{"compound": "ordered inverse spinel dimagnesium titanate", "method": "DFT (r2SCAN)", "single-crystal elastic constant C11 [GPa]": 284, "single-crystal elastic constant C12 [GPa]": 72.2, "single-crystal elastic constant C13 [GPa]": 127, "single-crystal elastic constant C33 [GPa]": 222, "single-crystal elastic constant C44 [GPa]": 108, "single-crystal elastic constant C66 [GPa]": 50.7}
{"compound": "W₃MoSe₄S₄", "space_group": "P3m1, trigonal", "method": "r2SCAN+rVV10 and r2SCAN", "single-crystal elastic constant C11 [GPa]": 225, "single-crystal elastic constant C12 [GPa]": 51.0, "single-crystal elastic constant C13 [GPa]": 10.8, "single-crystal elastic constant C33 [GPa]": 48.4, "single-crystal elastic constant C44 [GPa]": 15.7, "single-crystal elastic constant C14 [GPa]": -0.1}
{"compound": "In₇S₁₀", "space_group": "R32, rhombohedral", "method": "r2SCAN+rVV10 and r2SCAN", "single-crystal elastic constant C11 [GPa]": 32.9, "single-crystal elastic constant C12 [GPa]": 10.3, "single-crystal elastic constant C13 [GPa]": 13.6, "single-crystal elastic constant C33 [GPa]": 57.2, "single-crystal elastic constant C44 [GPa]": 14.7, "single-crystal elastic constant C14 [GPa]": -1.9}
{"compound": "β-digallium triselenide", "method": "DFT (r2SCAN)", "single-crystal elastic constant C46 [GPa]": -8.3}
{"compound": "C4H8ClLiO2", "space_group": "P212121", "method": "r2SCAN+rVV10 and r2SCAN", "single-crystal elastic constant C44 [GPa]": 10.1, "single-crystal elastic constant C55 [GPa]": 10.3, "single-crystal elastic constant C66 [GPa]": 6.7}
{"compound": "BiMg₂RhO₆", "space_group": "R3, rhombohedral", "method": "DFT (r2SCAN)", "single-crystal elastic constant C11 [GPa]": 277, "single-crystal elastic constant C12 [GPa]": 113, "single-crystal elastic constant C13 [GPa]": 111, "single-crystal elastic constant C33 [GPa]": 232, "single-crystal elastic constant C44 [GPa]": 94.2, "single-crystal elastic constant C14 [GPa]": -6.4}
{"compound": "K₃LiP₂O₇", "space_group": "C222₁, orthorhombic", "method": "DFT (r2SCAN)", "single-crystal elastic constant C44 [GPa]": 22.8, "single-crystal elastic constant C55 [GPa]": 24.6, "single-crystal elastic constant C66 [GPa]": 27.2}
{"compound": "C₉H₂₀Br₅N", "space_group": "I4̄, tetragonal", "method": "r2SCAN+rVV10 and r2SCAN", "single-crystal elastic constant C11 [GPa]": 17.0, "single-crystal elastic constant C12 [GPa]": 12.5, "single-crystal elastic constant C13 [GPa]": 9.7, "single-crystal elastic constant C33 [GPa]": 19.6, "single-crystal elastic constant C44 [GPa]": 4.1, "single-crystal elastic constant C66 [GPa]": 7.0}
{"compound": "Sc₂Zr₈O₁₉", "space_group": "P4̄m2, tetragonal", "method": "DFT (r2SCAN)", "single-crystal elastic constant C11 [GPa]": 366, "single-crystal elastic constant C12 [GPa]": 227, "single-crystal elastic constant C13 [GPa]": 87.4, "single-crystal elastic constant C33 [GPa]": 349, "single-crystal elastic constant C44 [GPa]": 43.0, "single-crystal elastic constant C66 [GPa]": 182}
{"compound": "ZnBeSe₂", "space_group": "P4̄m2, tetragonal", "method": "DFT (r2SCAN)", "single-crystal elastic constant C11 [GPa]": 133, "single-crystal elastic constant C12 [GPa]": 27.8, "single-crystal elastic constant C13 [GPa]": 54.2, "single-crystal elastic constant C33 [GPa]": 112, "single-crystal elastic constant C44 [GPa]": 51.8, "single-crystal elastic constant C66 [GPa]": 27.3}
{"compound": "NH₄V(NH₃)O(PO₄)", "space_group": "P2₁, monoclinic", "method": "r2SCAN+U+rVV10 and HSE06", "single-crystal elastic constant C11 [GPa]": 66.8, "single-crystal elastic constant C12 [GPa]": 37.0, "single-crystal elastic constant C13 [GPa]": 37.7, "single-crystal elastic constant C22 [GPa]": 90.0, "single-crystal elastic constant C23 [GPa]": 30.4, "single-crystal elastic constant C33 [GPa]": 61.8}
{"compound": "SrLaMnTaO6", "space_group": "Pc", "method": "r2SCAN+U and HSE06", "single-crystal elastic constant C46 [GPa]": 0.0}
{"compound": "RbLiMoO₄ (lithium rubidium molybdate)", "space_group": "Cc, monoclinic", "method": "DFT (r2SCAN)", "single-crystal elastic constant C11 [GPa]": 42.5, "single-crystal elastic constant C12 [GPa]": 11.5, "single-crystal elastic constant C13 [GPa]": 11.9, "single-crystal elastic constant C22 [GPa]": 38.3, "single-crystal elastic constant C23 [GPa]": 21.7, "single-crystal elastic constant C33 [GPa]": 45.2}
{"compound": "α-lead(II) orthovanadate", "method": "DFT (r2SCAN)", "single-crystal elastic constant C44 [GPa]": 20.9, "single-crystal elastic constant C55 [GPa]": 26.0, "single-crystal elastic constant C66 [GPa]": 21.1, "single-crystal elastic constant C15 [GPa]": 10.0, "single-crystal elastic constant C25 [GPa]": -5.2, "single-crystal elastic constant C35 [GPa]": -20.9}
{"compound": "BaNiC2", "space_group": "Amm2", "method": "DFT (r2SCAN)", "single-crystal elastic constant C11 [GPa]": 157, "single-crystal elastic constant C12 [GPa]": 44.9, "single-crystal elastic constant C13 [GPa]": 53.6, "single-crystal elastic constant C22 [GPa]": 214, "single-crystal elastic constant C23 [GPa]": 61.0, "single-crystal elastic constant C33 [GPa]": 174}
{"compound": "BaTaNbS₆", "space_group": "P3, trigonal", "method": "r2SCAN+rVV10 and r2SCAN", "single-crystal elastic constant C15 [GPa]": -5.8}
{"compound": "defect chalcopyrite cadmium aluminum sulfide", "method": "DFT (r2SCAN)", "single-crystal elastic constant C16 [GPa]": 2.2}
{"compound": "Tl₃NbSe₄", "space_group": "I4̄3m, cubic", "method": "r2SCAN+rVV10 and r2SCAN", "single-crystal elastic constant C11 [GPa]": 51.1, "single-crystal elastic constant C12 [GPa]": 13.4, "single-crystal elastic constant C44 [GPa]": 3.8}
{"compound": "YInO3", "space_group": "P63cm", "method": "DFT (r2SCAN)", "single-crystal elastic constant C11 [GPa]": 230, "single-crystal elastic constant C12 [GPa]": 121, "single-crystal elastic constant C13 [GPa]": 115, "single-crystal elastic constant C33 [GPa]": 271, "single-crystal elastic constant C44 [GPa]": 71.6}
{"compound": "β-MoSi2", "space_group": "P6222", "method": "DFT (r2SCAN)", "single-crystal elastic constant C11 [GPa]": 442, "single-crystal elastic constant C12 [GPa]": 76.2, "single-crystal elastic constant C13 [GPa]": 130, "single-crystal elastic constant C33 [GPa]": 449, "single-crystal elastic constant C44 [GPa]": 157}
{"compound": "stannite CuZn₂InS₄", "method": "DFT (r2SCAN)", "single-crystal elastic constant C11 [GPa]": 101, "single-crystal elastic constant C12 [GPa]": 63.7, "single-crystal elastic constant C13 [GPa]": 64.4, "single-crystal elastic constant C33 [GPa]": 102, "single-crystal elastic constant C44 [GPa]": 45.2, "single-crystal elastic constant C66 [GPa]": 42.9}
{"compound": "K2HAsO4·6H2O", "space_group": "Cc", "method": "DFT (r2SCAN)", "single-crystal elastic constant C44 [GPa]": 7.5, "single-crystal elastic constant C55 [GPa]": 8.0, "single-crystal elastic constant C66 [GPa]": 10.7, "single-crystal elastic constant C15 [GPa]": 1.6, "single-crystal elastic constant C25 [GPa]": -0.9, "single-crystal elastic constant C35 [GPa]": -0.5}
{"compound": "La3YV4O16", "space_group": "C222", "method": "DFT (r2SCAN)", "single-crystal elastic constant C44 [GPa]": 84.6, "single-crystal elastic constant C55 [GPa]": 39.2, "single-crystal elastic constant C66 [GPa]": 39.0}
{"compound": "CaSbF₅", "space_group": "Cc, monoclinic", "method": "DFT (r2SCAN)", "single-crystal elastic constant C44 [GPa]": 18.2, "single-crystal elastic constant C55 [GPa]": 24.5, "single-crystal elastic constant C66 [GPa]": 2.1, "single-crystal elastic constant C15 [GPa]": 20.6, "single-crystal elastic constant C25 [GPa]": -11.1, "single-crystal elastic constant C35 [GPa]": -4.8}
{"compound": "SrSnSi₃O₉", "space_group": "P6̄c2, hexagonal", "method": "DFT (r2SCAN)", "single-crystal elastic constant C11 [GPa]": 184, "single-crystal elastic constant C12 [GPa]": 72.9, "single-crystal elastic constant C13 [GPa]": 88.3, "single-crystal elastic constant C33 [GPa]": 219, "single-crystal elastic constant C44 [GPa]": 53.9}
{"compound": "MgZn₂MnS₄", "space_group": "I4̄2m, tetragonal", "method": "r2SCAN and HSE06", "single-crystal elastic constant C11 [GPa]": 87.9, "single-crystal elastic constant C12 [GPa]": 58.8, "single-crystal elastic constant C13 [GPa]": 58.9, "single-crystal elastic constant C33 [GPa]": 93.4, "single-crystal elastic constant C44 [GPa]": 34.8, "single-crystal elastic constant C66 [GPa]": 38.3}
{"compound": "C5H11KO8S", "space_group": "P21", "method": "r2SCAN+rVV10 and r2SCAN", "single-crystal elastic constant C11 [GPa]": 53.8, "single-crystal elastic constant C12 [GPa]": 20.3, "single-crystal elastic constant C13 [GPa]": 8.5, "single-crystal elastic constant C22 [GPa]": 43.7, "single-crystal elastic constant C23 [GPa]": 15.5, "single-crystal elastic constant C33 [GPa]": 51.8}
{"compound": "Cd₅(BO₃)₃Cl", "space_group": "Cm, monoclinic", "method": "DFT (r2SCAN)", "single-crystal elastic constant C46 [GPa]": 4.8}
{"compound": "MgHg2CdS4", "space_group": "I-42m", "method": "r2SCAN+rVV10 and r2SCAN", "single-crystal elastic constant C11 [GPa]": 74.0, "single-crystal elastic constant C12 [GPa]": 57.2, "single-crystal elastic constant C13 [GPa]": 56.2, "single-crystal elastic constant C33 [GPa]": 70.7, "single-crystal elastic constant C44 [GPa]": 22.5, "single-crystal elastic constant C66 [GPa]": 23.9}
{"compound": "Sr₃Ga₃SbSi₂O₁₄", "space_group": "P321, trigonal", "method": "DFT (r2SCAN)", "single-crystal elastic constant C11 [GPa]": 163, "single-crystal elastic constant C12 [GPa]": 75.3, "single-crystal elastic constant C13 [GPa]": 80.5, "single-crystal elastic constant C33 [GPa]": 210, "single-crystal elastic constant C44 [GPa]": 55.6, "single-crystal elastic constant C14 [GPa]": -4.3}
{"compound": "CuCoTeO₆", "space_group": "Pc, monoclinic", "method": "r2SCAN+U and HSE06", "single-crystal elastic constant C11 [GPa]": 254, "single-crystal elastic constant C12 [GPa]": 178, "single-crystal elastic constant C13 [GPa]": 123, "single-crystal elastic constant C22 [GPa]": 259, "single-crystal elastic constant C23 [GPa]": 130, "single-crystal elastic constant C33 [GPa]": 457}
{"compound": "WMo₃Se₈", "space_group": "P6̄m2, hexagonal", "method": "r2SCAN+rVV10 and r2SCAN", "single-crystal elastic constant C11 [GPa]": 190, "single-crystal elastic constant C12 [GPa]": 45.1, "single-crystal elastic constant C13 [GPa]": 11.3, "single-crystal elastic constant C33 [GPa]": 47.9, "single-crystal elastic constant C44 [GPa]": 15.7}